First-principles data

YMg3Rh (P21/m), (10-1) surface by r2SCAN => E_surf 1.00 J/m2
PbIn8O8(210) (Fm-3m) by r2SCAN => E_surf 0.31 J/m2
TaMo3(331) (Fm-3m) by r2SCAN => E_surf 3.24 J/m2
CaSn2S2 (P-3m1), (10-10) surface by r²SCAN+rVV10 (remark: perhaps lowered by a distortion) => E_surf 0.55 J/m2
lanthanum monosulfide(20-21) (P6_3/mmc) by r2SCAN => E_surf 0.83 J/m2
Cu3Au-type PdCu3(100) by r2SCAN => E_surf 1.75 J/m2
LiSr6Y2O9(2-1-12) (P-31m) by r2SCAN => E_surf 0.42 J/m2
Al2(CN2)3 (R-3c), (11-20) surface by r2SCAN => E_surf 0.65 J/m2